Formula  Symmetry  Case  Method  Remark  Result
MnZr$_2$Se$_4$  C2/m, no. 12  (201) face  DFT (r2SCAN)  -  surface energy 0.51 J/m2
Sn$_2$MoO$_6$  P4$_2$/mnm, no. 136  -  hybrid DFT (HSE06)  -  electronic permittivity 4.68; lowest optical vibration at Γ -45 cm⁻¹; highest vibration at Γ, with the longitudinal shift 775 cm⁻¹
Zr$_2$CAs  P6$_3$/mmc, no. 194  -  DFT (r2SCAN)  -  volume 16.5 Å³/atom
Sc$_3$Ga$_4$  Immm, no. 71  -  r²SCAN+rVV10  the magnetic order is undecided  largest atomic moment 0.22 μB; magnetisation 0.00 T; size of the spin polarisation at Fermi level 0.00 %; lead of parallel spins over the best other order -1 meV per magnetic atom
La$_3$Mg$_7$Ir$_4$  C2/m, no. 12  -  r²SCAN, for the best-conducting or the mean polarisation  above a zero of ε1 at 1.58 eV that is too damped to count  energy of the lowest plasmon for the best-conducting or the mean polarisation 12.86 eV
Mn2InW3Se8  Cm  -  DFT (r2SCAN)  the magnetic order is undecided  magnetic moment 0.07 μB/atom
Ca2ScTaO6  P21/c  -  r²SCANh  without LO-TO splitting  highest zone-center phonon 826 cm-1
Ta$_3$Ga$_2$  P4/mbm, no. 127  (111) face  DFT (r2SCAN)  -  surface energy 2.57 J/m2
alpha-Bi2O2(SeO3)  Aem2  -  an independent-particle absorption spectrum (r²SCAN, shifted to HSE06's gap)  -  theoretical height of the onset of absorption above the band gap 0.26 eV; birefringence at 589 nm 0.077; refractive index at 589 nm 2.18
MgTaOs2  Fm-3m  -  DFT (r2SCAN)  -  bulk modulus 245 GPa
scheelite-type YVO$_4$  -  (001) face  r²SCAN+rVV10  -  surface energy 1.04 J/m2
Ba$_2$Zn  I4/mmm, no. 139  -  DFT (r2SCAN)  -  London penetration depth without defects in r2SCAN, with any correction for spin-orbit coupling 68 nm; coherence length without defects in r2SCAN, with any correction for spin-orbit coupling 703 nm; product of λ and the phonons' mean square energy 36.4 meV²; logarithmic mean energy of the phonons that couple in r2SCAN, with any correction for spin-orbit coupling 7.5 meV